r2SCAN with HSE06 band edges gives substitutional Sn on the As site in LiAsSe2 (Cc, no. 9) a spectral width of the emission at T = 300 K (h⁺ capture, initial q = -1) of 0.23 eV. HSE06 gives S on P's site in β-ZnP2 (P21/c) (site 4e at 0.38 0.57 0.72) a free-to-bound emission linewidth at 300 K (electron capture in charge state +1) of 0.32 eV. r2SCAN with HSE06 band edges predicts that W on Sb's site in Bi3SbO7 (P-1) (site 1a at 0 0 0) has a spectral width of the emission at T = 300 K (h⁺ capture, initial q = 0) of 0.57 eV. r2SCAN with HSE06 band edges predicts that Mn on In's site in InAlN2 (Pna21) has a spectral width of the emission at T = 300 K (h⁺ capture, initial q = 0) of 0.45 eV. r2SCAN with HSE06 band edges gives substitutional S on the F site in YSnF7 (P2_1/c, no. 14) (4e Wyckoff site, (x, y, z) = (0.02, 0.74, 0.95)) (remark: further charges may be stable) a spectral width of the emission at T = 300 K (h⁺ capture, initial q = -1) of 0.72 eV. r2SCAN with HSE06 band edges predicts that Nb on In's site in InNbO4 (P2/c) (remark: further charges may be stable) has a spectral width of the emission at T = 300 K (h⁺ capture, initial q = +1) of 0.55 eV. r2SCAN+rVV10 with HSE06 band edges gives antisite In on the Sr sublattice in strontium thioindate (Fddd, no. 70) (site (0.12, 0.37, 0.12), multiplicity 16, Wyckoff letter f) a free-to-bound emission linewidth at 300 K (electron capture in charge state +1) of 0.40 eV. r2SCAN with HSE06 band edges gives a Zn interstitial in brannerite-type zinc metavanadate (remark: further charges may be stable) a spectral width of the emission at T = 300 K (h⁺ capture, initial q = +1) of 0.48 eV. r2SCAN with HSE06 band edges gives substitutional Ti on the Ta site in Sr2TaN3 (C2/c, no. 15) a free-to-bound emission linewidth at 300 K (electron capture in charge state 0) of 0.42 eV. r2SCAN+rVV10 with HSE06 band edges predicts that substitutional Zr on the Sc site in Cs2LiScCl6 (R-3m, no. 166) (site 3b, x/a = 0, y/b = 0, z/c = 0.5) (remark: further charges may be stable) has a spectral width of the emission at T = 300 K (h⁺ capture, initial q = 0) of 0.49 eV. DD-RSH-CAM gives substitutional Nb on the Ti site in BT4 (Pmmn, no. 59) (4e Wyckoff site, (x, y, z) = (0.25, 0.54, 0.69)) a spectral width of the emission at T = 300 K (h⁺ capture, initial q = 0) of 0.78 eV. r2SCAN with HSE06 band edges gives the O vacancy in dolomite-type MgSn(BO3)2 (remark: further charges may be stable) a spectral width of the emission at T = 300 K (h⁺ capture, initial q = +1) of 0.88 eV. HSE06 predicts that substitutional Al on the Si site in alpha-trisilicon tetranitride (on the 6c site with fractional coordinates (0.09, 0.83, 0.29)) (remark: further charges may be stable) has a free-to-bound emission linewidth at 300 K (electron capture in charge state 0) of 0.66 eV. r2SCAN+rVV10 with HSE06 band edges gives substitutional Eu on the Bi site in AcBi3S6 (P2_1/m, no. 11) (2e Wyckoff site, (x, y, z) = (0.81, 0.25, 0.52)) a spectral width of the emission at T = 300 K (h⁺ capture, initial q = -1) of 0.25 eV. r2SCAN with HSE06 band edges gives substitutional K on the Ba site in orthorhombic barium indium oxide (remark: further charges may be stable) a free-to-bound emission linewidth at 300 K (electron capture in charge state 0) of 0.51 eV. r2SCAN with HSE06 band edges predicts that substitutional Fe on the Mg site in orthorhombic magnesium germanium nitride has a spectral width of the emission at T = 300 K (h⁺ capture, initial q = 0) of 0.46 eV. r2SCAN with HSE06 band edges predicts that substitutional Mo on the Al site in YAG (yttrium aluminum garnet) (16a (0, 0, 0)) (remark: further charges may be stable) has a free-to-bound emission linewidth at 300 K (electron capture in charge state +2) of 0.71 eV. r2SCAN with HSE06 band edges predicts that the O vacancy in NaErO2 (C2/c, no. 15) (site (0.21, 0.44, 0.21), multiplicity 8, Wyckoff letter f) has a free-to-bound emission linewidth at 300 K (electron capture in charge state +2) of 0.60 eV. r2SCAN with HSE06 band edges gives antisite C on the Al sublattice in T2-MgAl2C2 a spectral width of the emission at T = 300 K (h⁺ capture, initial q = 0) of 0.41 eV. r2SCAN with HSE06 band edges gives an O interstitial in Cd2BeO3 (Cmc2_1, no. 36) a free-to-bound emission linewidth at 300 K (electron capture in charge state +1) of 0.63 eV. r2SCAN with HSE06 band edges predicts that the Tb vacancy in M-type terbium orthotantalate has a free-to-bound emission linewidth at 300 K (electron capture in charge state -2) of 0.68 eV. r2SCAN with HSE06 band edges gives the O vacancy in β-silver vanadium trioxide (Cm, no. 8) (2a (0.43, 0, 0.85)) a spectral width of the emission at T = 300 K (h⁺ capture, initial q = +1) of 0.48 eV. r2SCAN+rVV10 with HSE06 band edges predicts that N on Sb's site in KSb (P21/c) (site 4e at 0.32 0.6 0.29) has a free-to-bound emission linewidth at 300 K (electron capture in charge state +1) of 0.33 eV. r2SCAN with HSE06 band edges predicts that substitutional In on the Zn site in La3ZnAlS7 (P6_3, no. 173) (remark: further charges may be stable) has a spectral width of the emission at T = 300 K (h⁺ capture, initial q = 0) of 0.44 eV. HSE06 predicts that substitutional Ag on the Ti site in rutile titania (P4_2/mnm, no. 136) has a spectral width of the emission at T = 300 K (h⁺ capture, initial q = -3) of 0.60 eV. r2SCAN with HSE06 band edges gives substitutional Tm on the Ca site in Ca4Ta2O9 (P2_1/c, no. 14) (2d site at (0.5, 0, 0.5)) (remark: further charges may be stable) a spectral width of the emission at T = 300 K (h⁺ capture, initial q = 0) of 0.62 eV. r2SCAN with HSE06 band edges gives the F vacancy in ZnTaO3F (P-1, no. 2) (remark: further charges may be stable) a spectral width of the emission at T = 300 K (h⁺ capture, initial q = -1) of 0.71 eV. r2SCAN with HSE06 band edges predicts that Co on Mg's site in double perovskite Ba2MgWO6 (Fm-3m) (remark: further charges may be stable) has a free-to-bound emission linewidth at 300 K (electron capture in charge state +1) of 0.62 eV. r2SCAN with HSE06 band edges predicts that substitutional Al on the Hf site in Mg2HfO4 (C2/m, no. 12) (remark: further charges may be stable) has a free-to-bound emission linewidth at 300 K (electron capture in charge state 0) of 0.78 eV. r2SCAN with HSE06 band edges predicts that substitutional F on the O site in Bi2O2(SO4) (C2/c, no. 15) (site (0.25, 0.47, 0.62), multiplicity 8, Wyckoff letter f) has a spectral width of the emission at T = 300 K (h⁺ capture, initial q = 0) of 0.69 eV. r2SCAN with HSE06 band edges predicts that substitutional Mg on the Li site in lithium hexafluorohafnate (P-31m, no. 162) (remark: further charges may be stable) has a spectral width of the emission at T = 300 K (h⁺ capture, initial q = 0) of 0.82 eV. r2SCAN+rVV10 with HSE06 band edges predicts that the As vacancy in Rb2Mg5As4 (Cmcm, no. 63) (site (0, 0.27, 0.1), multiplicity 8, Wyckoff letter f) has a free-to-bound emission linewidth at 300 K (electron capture in charge state +2) of 0.33 eV.